Within B1WC, Se2F (space group C2/m, monoclinic) is found to have a calculated energy gap of 0.83 eV.